r2SCAN run on DyCuPb in P63/mmc finished: absorptive part of the interband relative permittivity at 3 eV = 13, absorptive part of the interband relative permittivity at 5 eV = 9.5
r2SCAN run on Ho5Au2Sb in I4/mcm finished: absorptive part of the interband relative permittivity at 3 eV = 7.5, absorptive part of the interband relative permittivity at 5 eV = 7.4
r2SCAN run on HfTaN in P4/nmm finished: absorptive part of the interband relative permittivity at 0.5 eV = 40, absorptive part of the interband relative permittivity at 0.75 eV = 27, absorptive part of the interband relative permittivity at 1 eV = 25, absorptive part of the interband relative permittivity at 1.25 eV = 27, absorptive part of the interband relative permittivity at 1.5 eV = 25, absorptive part of the interband relative permittivity at 2 eV = 14
r2SCAN+rVV10 run on AuIr2Y6Te3 in C2/m finished: absorptive part of the interband relative permittivity at 0.5 eV = 38, absorptive part of the interband relative permittivity at 0.75 eV = 23, absorptive part of the interband relative permittivity at 1 eV = 14, absorptive part of the interband relative permittivity at 1.25 eV = 13, absorptive part of the interband relative permittivity at 1.5 eV = 12, absorptive part of the interband relative permittivity at 2 eV = 4.6
r2SCAN run on ZnPtPdLa in R3m finished: absorptive part of the interband relative permittivity at 3 eV = 12, absorptive part of the interband relative permittivity at 5 eV = 6.6
r2SCAN run on In3Pd12Zr in P4/mmm finished: absorptive part of the interband relative permittivity at 0.5 eV = 66, absorptive part of the interband relative permittivity at 0.75 eV = 41, absorptive part of the interband relative permittivity at 1 eV = 26, absorptive part of the interband relative permittivity at 1.25 eV = 22, absorptive part of the interband relative permittivity at 1.5 eV = 29, absorptive part of the interband relative permittivity at 2 eV = 36
r2SCAN run on Ti2Pt8Si in Immm finished: absorptive part of the interband relative permittivity at 0.5 eV = 32, absorptive part of the interband relative permittivity at 0.75 eV = 33, absorptive part of the interband relative permittivity at 1 eV = 40, absorptive part of the interband relative permittivity at 1.25 eV = 36, absorptive part of the interband relative permittivity at 1.5 eV = 41, absorptive part of the interband relative permittivity at 2 eV = 31
r2SCAN run on Pd4Sc3Ca in P4/mmm finished: absorptive part of the interband relative permittivity at 3 eV = 4.8, absorptive part of the interband relative permittivity at 5 eV = 12
r2SCAN run on GaNi3La4 in Pmm2 finished: absorptive part of the interband relative permittivity at 3 eV = 11, absorptive part of the interband relative permittivity at 5 eV = 5.5
r2SCAN run on Fe4VY in F-43m finished: absorptive part of the interband relative permittivity at 0.5 eV = 32, absorptive part of the interband relative permittivity at 0.75 eV = 38, absorptive part of the interband relative permittivity at 1 eV = 52, absorptive part of the interband relative permittivity at 1.25 eV = 40, absorptive part of the interband relative permittivity at 1.5 eV = 37, absorptive part of the interband relative permittivity at 2 eV = 26
r2SCAN run on NiNb3C in Cmcm finished: absorptive part of the interband relative permittivity at 3 eV = 18, absorptive part of the interband relative permittivity at 5 eV = 12
r2SCAN+rVV10 run on Bi2Sc2Sr2As in I4/mmm finished: absorptive part of the interband relative permittivity at 0.5 eV = 14, absorptive part of the interband relative permittivity at 0.75 eV = 7.5, absorptive part of the interband relative permittivity at 1 eV = 6.7, absorptive part of the interband relative permittivity at 1.25 eV = 8.1, absorptive part of the interband relative permittivity at 1.5 eV = 8.1, absorptive part of the interband relative permittivity at 2 eV = 11